## SbAlI6 in C2/m
rev-vdW-DF2 results
ΔHf: -0.8 eV per atom

## F6 Sr1 W1 in R-3m
r²SCAN results
ΔHf: -3.1 eV per atom

## Ti4AuZn3 in P4/mmm
rev-vdW-DF2 results
remark: doubtful: it includes the strain energy of another functional's geometry
ΔHf: -0.2 eV per atom

## CrNiAl2 in P4/mmm
MS0 results
ΔHf: -0.4 eV per atom